Rh₂Mg [P6₃/mmc] | r2SCAN | resistivity times mean free path along worst axis: 16.4 ×10⁻¹⁶ Ω m²